Relaxed structures from a DFT study of Si on Hf's site next to Y on Hf's site in HfSiO4 (I41/amd)

They can include metastable forms, forms that only their symmetry keeps from distorting, and reference structures, such as a clean host or a free molecule. Many lattices were held, and may come from another functional. Learned potentials proposed many of the starting structures, and made any amorphous part.

A supercell with the defect (28 Hf, 120 O, 31 Si and 1 Y atoms, charge -1), relaxed in r2SCAN:
180
Lattice="9.8718 3.2906 8.9562 3.2906 -9.8718 -8.9562 -3.2906 9.8718 -8.9562" pbc="T T T"
O 0.003 0.457 -16.816
Si -0.001 1.67 -15.703
O 1.216 -1.491 -15.243
O 1.312 1.669 -14.805
Hf 3.218 1.647 -14.241
O 3.3 -0.42 -13.778
O 0.001 3.657 -13.052
Si 3.346 -1.632 -12.692
O 2.104 -4.916 -12.293
O 4.308 1.644 -12.289
Si -0.001 1.388 -12.161
O 1.772 1.591 -12.227
O 2.18 -1.628 -11.584
O 4.577 -1.642 -11.634
Si 3.32 -4.92 -11.21
Si 3.097 1.633 -11.205
Hf -0.001 4.901 -11.241
O 6.548 0.426 -10.793
O -0.001 2.818 -10.784
O 6.531 2.838 -10.796
O -0.002 0.501 -10.685
O 3.297 -6.143 -10.147
O 3.313 -3.717 -10.117
O 3.199 0.437 -10.106
O 3.17 2.855 -10.133
Hf 3.282 -8.217 -9.702
Hf 3.289 -1.646 -9.698
Si 6.56 1.633 -9.706
Hf 3.276 4.931 -9.713
Si -0.002 1.712 -9.591
O 5.376 -1.645 -9.291
O -1.213 4.917 -9.282
O 1.21 4.914 -9.287
O 5.342 4.903 -9.315
O 1.264 -1.663 -9.16
O 5.386 -4.933 -8.641
O 5.344 1.63 -8.634
O 7.781 1.64 -8.631
O -1.221 8.212 -8.623
O 1.214 1.676 -8.549
Hf 3.296 -4.942 -8.214
Si 6.586 -1.642 -8.209
Hf 3.294 1.641 -8.194
Si 0.001 4.937 -8.205
Si 6.551 4.922 -8.23
O 3.287 -6.996 -7.86
O 3.323 -2.872 -7.779
O 3.319 -0.427 -7.775
O 3.309 3.715 -7.792
O 3.297 6.145 -7.798
O 6.508 3.703 -7.163
O 6.508 6.152 -7.173
O 6.582 -2.856 -7.13
O 6.59 -0.425 -7.132
O 0.008 3.731 -7.11
O -0.002 6.159 -7.133
Hf 6.568 -4.937 -6.723
Si 3.293 -1.654 -6.709
Hf -0.002 1.648 -6.655
Hf 6.589 1.653 -6.71
Si 3.315 4.934 -6.714
Hf -0.004 8.242 -6.719
O 2.083 -4.975 -6.303
O 4.503 -4.979 -6.308
O 2.079 1.641 -6.279
O 4.51 1.642 -6.293
O 8.661 1.794 -6.29
O 2.079 8.215 -6.303
O 4.512 8.23 -6.308
O 8.56 4.952 -5.848
O 2.072 -1.656 -5.633
O 4.505 -1.649 -5.624
O 8.659 -1.625 -5.638
O 2.1 4.936 -5.633
O 4.526 4.935 -5.625
Hf 6.652 4.93 -5.286
Si 3.293 -5.034 -5.204
Hf 6.58 -1.642 -5.221
Si 3.298 1.637 -5.211
Si 9.874 1.858 -5.192
Hf 0.023 4.953 -5.224
Si 3.3 8.226 -5.23
O 6.545 -6.156 -4.821
O 6.576 -3.722 -4.816
O -0.009 0.432 -4.786
O 6.571 0.437 -4.818
O 0.003 2.867 -4.792
O 6.584 2.865 -4.819
O 0.025 7.026 -4.822
O 6.616 6.998 -4.816
O 3.292 -3.762 -4.164
O 9.875 0.543 -4.236
O 3.333 7.007 -4.154
O 3.292 9.445 -4.153
O 9.859 -3.697 -4.143
O 3.278 0.416 -4.14
O 3.298 2.862 -4.144
O 9.872 3.156 -4.132
Hf 9.883 -1.599 -3.75
Si 6.567 -4.942 -3.743
Hf 3.279 -1.674 -3.734
Si -0.009 1.65 -3.714
Si 6.541 1.652 -3.734
Hf 3.363 4.934 -3.731
Si 6.591 8.21 -3.734
O 1.187 -1.66 -3.322
O 5.363 -1.648 -3.314
O 7.796 -1.639 -3.327
O 5.564 4.937 -3.336
O 8.099 4.885 -3.271
O 1.259 4.955 -3.322
O 7.781 -4.955 -2.667
O 5.363 -4.922 -2.655
O 5.311 1.646 -2.68
O 5.379 8.208 -2.652
O 1.21 1.651 -2.648
O 7.707 1.66 -2.627
O 7.796 8.234 -2.648
Hf 9.855 -4.952 -2.247
Si 6.584 -1.645 -2.24
Hf 3.282 1.633 -2.236
Y 9.879 1.591 -2.189
Si 6.774 4.931 -2.249
Hf 3.313 8.223 -2.241
O 9.886 -0.556 -1.864
O 3.278 -2.88 -1.839
O 9.87 -2.934 -1.809
O 3.274 -0.45 -1.826
O 3.338 3.729 -1.84
O 3.343 6.147 -1.843
O 6.588 -2.865 -1.167
O 6.576 -0.435 -1.155
O 6.696 6.155 -1.176
O 6.564 10.3 -1.161
O 6.675 3.735 -1.149
Si 3.283 -1.669 -0.753
Si 3.317 4.939 -0.757
Si 9.873 -1.715 -0.746
Hf 6.592 1.648 -0.749
Hf 6.595 8.235 -0.745
O 4.515 1.649 -0.365
O 11.066 -4.964 -0.339
O 2.087 1.655 -0.34
O 4.517 8.231 -0.327
O 8.612 1.627 -0.207
O 4.504 -1.672 0.321
O 8.655 -1.652 0.328
O 11.087 -1.662 0.336
O 4.53 4.964 0.317
O 8.655 4.975 0.408
Hf 6.581 -1.643 0.746
Si 3.313 1.652 0.725
Si 9.872 1.638 0.8
Hf 6.575 4.946 0.762
Hf 6.577 11.563 0.752
O 6.538 0.428 1.178
O 6.539 2.876 1.179
O 6.576 7.035 1.164
O 6.59 9.48 1.178
O 3.359 0.426 1.786
O 3.364 2.88 1.784
O 9.867 0.42 1.876
O 9.863 2.866 1.871
Hf 9.884 -1.657 2.24
Si 6.55 1.651 2.248
Si 6.586 8.257 2.242
O 7.784 4.946 2.68
O 5.352 4.957 2.657
O 5.342 1.65 3.343
O 7.767 1.653 3.329
O 7.805 8.243 3.317
Hf 9.849 1.634 3.748
Si 6.559 4.955 3.743
O 9.862 -0.442 4.157
O 6.547 3.726 4.809
Hf 6.509 1.643 5.225
O 8.613 1.639 5.641
O 8.641 4.931 6.303
Si 9.839 1.638 6.712
O 9.857 2.859 7.779
